Simulation summary

CdK₂P₂Rb₂ (No. 166) by r2SCAN+rVV10 => vdW-corrected r2SCAN ω_min over optical modes at Γ and cell-doubling modes 26 cm^-1
HgIO₃ (No. 2), window: 120 230 by r2SCAN+rVV10 => dominant Raman peak position (120–230 cm⁻¹ window) 143 cm^-1, differential Raman cross-section per unit volume of the most intense peak between 120 and 230 cm⁻¹ 183.2 10⁻⁹ per cm and steradian, combined scattering efficiency of all Raman peaks from 120 to 230 cm⁻¹ (longitudinal optical phonons omitted) 470.5 10⁻⁹ per cm and steradian, integrated intensity of the dominant Raman line in the 120 to 230 cm⁻¹ window normalised to the sum over all lines above 50 cm⁻¹ (LO lines excluded) 4 %, highest Γ-point phonon frequency without LO–TO splitting 807 cm^-1
CaIn₂P₂ (No. 194) by r2SCAN, without spin-orbit coupling, averaged at 300 K => direction-averaged hole mass 0.22 m_0
In₃Li₂ (No. 83) by r2SCAN, from the optical spectrum => intraband plasma frequency 6.87 eV
Cs3AgO (R-3) by HSE06 => theoretical energy gap 2.14 eV
AlNbNi₆ (No. 194) by r2SCAN, from the Fermi surface => average plasma frequency 2.50 eV
SiH2 (Pnma) by r2SCAN+rVV10 => interchain Eb 69 meV/Å
B₂C₂Sc (No. 26) by PBEsol, at 300 K with vibrations => PBEsol volume at 300 K including vibrational effects 9.77 Å^3/atom
NiGeS (R3) by r²SCAN => formation energy per atom -0.40 eV/atom
CaNi (No. 166) by r²SCAN => volumetric mass density 3.32 g/cm³, energy of cohesion 3.48 eV/atom, total DOS at the Fermi energy 0.647 per eV per atom
B₂C₂Mg (No. 140) by r²SCAN => formation energy per atom -0.08 eV/atom
BaPtS₂ (No. 127) by r2SCAN, of the electrons alone, at long wavelengths => birefringence Δn 0.628, refraction index 2.819
I₈SnSr₃ (No. 166) by r2SCAN+rVV10 => wavenumber of the softest optical phonon 12 cm^-1, highest phonon frequency 161 cm^-1
HgIn₉Ni₂ (No. 191) by r²SCAN => formation energy per atom -0.10 eV/atom
spinel CuIr₂S₄ by r2SCAN, for the best-conducting or the mean polarisation => lowest plasmon energy for the most conductive or the average polarisation 1.03 eV
MgPd₂Zn (No. 123) by phonons alone in PBEsol, at 300 K => 300 K mean free path of conduction electrons 32.4 nm
Lu₂S (No. 164) by PBEsol => logarithmically averaged phonon energy ħω_log 11.6 meV, electron–phonon coupling constant times mean square phonon energy 100 meV²
AuCuI₄K₂ (No. 42) by r2SCAN+rVV10 => formation energy with respect to competing phases 70 meV per atom
InMg₃ (No. 166) by r2SCAN, from the Fermi surface => average plasma frequency 5.96 eV
Bi₄Cd₂I₂O₇ (No. 4) by G0W0 from r2SCAN (with r2SCAN's spin-orbit coupling added) => theoretical min. direct gap (G0W0, incl. SOC) 2.96 eV
Cs₂I₆SbTl (No. 87) by r2SCAN+rVV10 => electron density-of-states effective mass 0.48 m_0, minimum directional electron effective mass 0.07 m_0, m*e along the heaviest axis 1.35 m_0, energy separation to the next conduction band at the CBM 0.30 eV, hole density-of-states effective mass 0.15 m_0, hole effective mass in the lightest direction 0.13 m_0
C₄In₂O₆ (No. 12) by r2SCAN+rVV10 (remark: without LO-TO splitting) => highest Γ-point phonon frequency 1836 cm^-1
HfO2 (P42/nmc) by r²SCAN => volumetric mass density 10.50 g/cm³, formation energy with respect to competing phases 48 meV per atom, energy of cohesion 7.77 eV/atom [measured: HfO2 (phase not stated): density 10.2 g/cm³, cohesive energy 7.815 eV per atom (heats of formation)]
GaP₄Rb₂Zn₃ (No. 21) by r²SCAN => formation energy per atom -0.45 eV/atom
BiLiPd (No. 216) by r²SCAN => width of the spectral range with hyperbolic behavior 0.00 eV, metric chroma (C*) 39, lightness in CIE L*a*b* colour space 89, a* -3, CIELAB b* 39, lowest plasma energy Ep over electric-field directions 6.76 eV
Li2TiWO6 (Pnn2) by r²SCAN => volumetric mass density 5.47 g/cm³, formation energy with respect to competing phases 39 meV per atom, energy of cohesion 5.94 eV/atom
Ba₂O₆SnTi (No. 225), temperature: 600, bands: hse06, doping: 21 by Boltzmann transport with scattering in proportion to the density of states (r2SCAN's bands fitted to HSE06's, with spin-orbit coupling) => S (n-type, 10²¹ cm⁻³, 600 K, 1/τ ∝ DOS) -3 uV/K, S (p-type, 10²¹ cm⁻³, 600 K, 1/τ ∝ DOS) 182 uV/K
GaHgMg₂ (No. 225) by r2SCAN, from the optical spectrum => intraband plasma frequency 9.84 eV
HgTe2O5 (P21/c) by r2SCAN+rVV10 => V/N 16.2 Å^3/atom
BeCs₂S₄Si (No. 5) by r2SCAN+rVV10 => formation energy per atom -1.34 eV/atom
BeHfF6 (P1) by rev-vdW-DF2 => V/N 11.8 Å^3/atom
Ca₂H₅Pd₂ (No. 123) by r2SCAN+rVV10 => volumetric mass density 5.00 g/cm³, formation energy with respect to competing phases 3 meV per atom, energy of cohesion 3.38 eV/atom, total DOS at the Fermi energy 0.15 per eV per atom